DFT results

Hf3TaIn8 in I4/mmm was studied in DFT-LDA (remark: doubtful: it includes the strain energy of another functional's geometry), where its HfIn2–TaIn2 mixing energy (P4/mmm endmembers as reference) equals -2.301 meV/atom.